First-principles data

silicon monotelluride (Cmc2<sub>1</sub>); r2SCAN+rVV10; ΔH<sub>f</sub>: -0.02 eV/atom
Pt<sub>2</sub>Ti (Immm); r2SCAN meta-GGA; ΔH<sub>f</sub>: -0.94 eV/atom
HfCsF<sub>5</sub> (P1); r2SCAN meta-GGA; ΔH<sub>f</sub>: -3.85 eV/atom
RbSbP2S6 (P21); r2SCAN+rVV10; ΔH<sub>f</sub>: -0.59 eV/atom
LiAl2Se3I (Cm); r2SCAN+rVV10; ΔH<sub>f</sub>: -1.07 eV/atom
lithium chloride (P4<sub>2</sub>/mnm); r2SCAN meta-GGA; ΔH<sub>f</sub>: -2.06 eV/atom [expt.: LiCl (cubic, Fm-3m): formation enthalpy -408 kJ/mol]
CuRb<sub>3</sub>Si<sub>4</sub> (Ama2); r2SCAN meta-GGA; ΔH<sub>f</sub>: -0.08 eV/atom
Pb<sub>4</sub>NaS<sub>5</sub> (I4/m); DFT (PBEsol); ΔH<sub>f</sub>: -0.60 eV/atom